First-principles data

Within transition-state theory on optB88-vdW//r²SCAN+rVV10 (no better than guessing on published processes), the initial uptake of (cyclopentadienyl)tris(dimethylamido)hafnium after the inhibitor 3-hexyne (100 Pa; a layer with a one-molecule gap in each cell wherever it stays) on bare W(110) as against amorphous SiO2 with 4.1 × 10¹⁴ OH/cm² (precursor partial pressure 10 Pa) (remark: r2SCAN+rVV10 missed its lab check on sticking probabilities; first steps on ideal surfaces, not a film's selectivity; one patch of a glass that a learned potential made; the slab has a lower form; this approach missed its lab check on selectivity; uptake on W(110) is rough) is found to have a log10[uptake rate on W(110) / uptake rate on SiO2] at 150 °C of -10.3, a log10[uptake rate on W(110) / uptake rate on SiO2] at 250 °C of -10.5 and a log10[uptake rate on W(110) / uptake rate on SiO2] at 350 °C of -10.5.